ThAl2Ge2 [P-3m1]; r²SCAN; logarithmic mean energy of the phonons that couple in r2SCAN 11.0 meV; London penetration depth without defects in r2SCAN 55 nm; coherence length without defects in r2SCAN 514 nm; spread of the superconducting gap over the Fermi surface in r2SCAN 37 %; product of λ and the phonons' mean square energy in r2SCAN 161 meV²
thorium ruthenium boride ThRu$_2$B$_2$ [Fddd, orthorhombic]; r²SCAN; logarithmic mean energy of the phonons that couple in r2SCAN 16.8 meV; product of λ and the phonons' mean square energy 325 meV²
calcium indium nitride Ca$_3$InN [Pm$\bar{3}$m, cubic]; r²SCAN; logarithmic mean energy of the phonons that couple in r2SCAN 14.3 meV; product of λ and the phonons' mean square energy in r2SCAN 125 meV²
lithium copper hydride LiCuH$_3$ [Pm$\bar{3}$m, cubic]; r²SCAN; logarithmic mean energy of the phonons that couple in r2SCAN 58.1 meV; London penetration depth without defects in r2SCAN 40 nm; coherence length without defects in r2SCAN 43 nm; spread of the superconducting gap over the Fermi surface in r2SCAN 20 %; product of λ and the phonons' mean square energy in r2SCAN 5755 meV²
Rh$_2$GeAs [Pmn2$_1$, orthorhombic]; r²SCAN; logarithmic mean energy of the phonons that couple in r2SCAN 15.0 meV; product of λ and the phonons' mean square energy in r2SCAN 73 meV²
Dy1 Ga3 Pd2 [P6/mmm]; r²SCAN; logarithmic mean energy of the phonons that couple in r2SCAN 10.1 meV; London penetration depth without defects in r2SCAN 44 nm; coherence length without defects in r2SCAN 418 nm; spread of the superconducting gap over the Fermi surface in r2SCAN 115 %; product of λ and the phonons' mean square energy in r2SCAN 91 meV²
sodium platinum oxide NaPt$_3$O$_4$ [Pm$\bar{3}$n, cubic]; r²SCAN; logarithmic mean energy of the phonons that couple in r2SCAN 14.7 meV; product of λ and the phonons' mean square energy in r2SCAN 45 meV²
AlB2-type YB$_2$ [P6/mmm, hexagonal]; r²SCAN; logarithmic mean energy of the phonons that couple in r2SCAN 39.2 meV; London penetration depth without defects in r2SCAN 45 nm; coherence length without defects in r2SCAN 738 nm; spread of the superconducting gap over the Fermi surface in r2SCAN 76 %; product of λ and the phonons' mean square energy in r2SCAN 1009 meV²
yttrium beryllium bromide YBeBr [P$\bar{3}$m1, trigonal]; r²SCAN; logarithmic mean energy of the phonons that couple in r2SCAN 20.2 meV; London penetration depth without defects in r2SCAN 89 nm; coherence length without defects in r2SCAN 106 nm; spread of the superconducting gap over the Fermi surface in r2SCAN 21 %; product of λ and the phonons' mean square energy in r2SCAN 627 meV²
BaLa$_7$Bi$_8$ intermetallic [Fm$\bar{3}$m, cubic]; r²SCAN; logarithmic mean energy of the phonons that couple in r2SCAN 9.6 meV; product of λ and the phonons' mean square energy 21 meV²
Ti7InH4 [P4/mmm]; r²SCAN; logarithmic mean energy of the phonons that couple in r2SCAN 16.8 meV; London penetration depth without defects in r2SCAN 89 nm; coherence length without defects in r2SCAN 540 nm; product of λ and the phonons' mean square energy in r2SCAN 349 meV²
HfZrCu intermetallic [Ima2, orthorhombic]; r²SCAN; logarithmic mean energy of the phonons that couple in r2SCAN 8.5 meV; London penetration depth without defects in r2SCAN 88 nm; coherence length without defects in r2SCAN 12 nm; spread of the superconducting gap over the Fermi surface in r2SCAN 31 %; product of λ and the phonons' mean square energy in r2SCAN 190 meV²
Nb6SnSb [Pm-3]; r²SCAN; logarithmic mean energy of the phonons that couple in r2SCAN 17.5 meV; London penetration depth without defects in r2SCAN 97 nm; coherence length without defects in r2SCAN 5 nm; spread of the superconducting gap over the Fermi surface in r2SCAN 23 %; product of λ and the phonons' mean square energy in r2SCAN 539 meV²
sodium rhodium boride NaRh$_3$B$_2$ [P6/mmm, hexagonal]; r²SCAN; logarithmic mean energy of the phonons that couple in r2SCAN 19.8 meV; product of λ and the phonons' mean square energy in r2SCAN 356 meV²; thermodynamic critical field at 0 K 0 mT
titanium aluminum silicide TiAl$_2$Si [I4/mmm, tetragonal]; r²SCAN; logarithmic mean energy of the phonons that couple in r2SCAN 25.7 meV; London penetration depth without defects in r2SCAN 52 nm; coherence length without defects in r2SCAN 231 nm; spread of the superconducting gap over the Fermi surface in r2SCAN 93 %; product of λ and the phonons' mean square energy in r2SCAN 416 meV²
SrLaRh$_4$ intermetallic [F$\bar{4}$3m, cubic]; r²SCAN; logarithmic mean energy of the phonons that couple in r2SCAN 13.0 meV; London penetration depth without defects in r2SCAN 56 nm; coherence length without defects in r2SCAN 568 nm; product of λ and the phonons' mean square energy in r2SCAN 95 meV²